Computed values

SiO$_2$/Si(001), Si dangling bond (backed by three Si, a model of the Pb1 centre) with N in place of the Si (charge 0; 1.2 Å into the Si from the interface; nearest its centre are N at 0.0 Å, Si at 1.8 Å and Si at 1.8 Å) in a stack | PBEsol on HSE06 geometries (remark: atoms' shifts narrowly missed their lab check; one small model of the interface) | initial-state Si 2p binding-energy shift caused by the defect (one atom 3.7 Å from the defect's centre): 0.08 eV | initial-state Si 2p binding-energy shift caused by the defect (one atom 3.8 Å from the defect's centre, the 3rd highest in value of 3 sorts there): -0.05 eV | initial-state Si 2p binding-energy shift caused by the defect (one atom 3.8 Å from the defect's centre, the 2nd highest in value of 3 sorts there): 0.01 eV | initial-state Si 2p binding-energy shift caused by the defect (mean over 3 atoms 3.8 Å from the defect's centre, the highest in value of 3 sorts there): 0.14 eV | initial-state Si 2p binding-energy shift caused by the defect (one atom 3.9 Å from the defect's centre): 0.07 eV | initial-state O 1s binding-energy shift caused by the defect (one atom 3.9 Å from the defect's centre): -0.09 eV